{"formula": "rhombohedral Hf2Lu3N5", "sg": "R-3m", "xc": "DFT (r2SCAN)", "net magnetic moment [μB/atom]": 0.00}
{"formula": "cubic Fe2SiTa", "sg": "Fm-3m", "xc": "DFT (r2SCAN)", "net magnetic moment [μB/atom]": 0.00}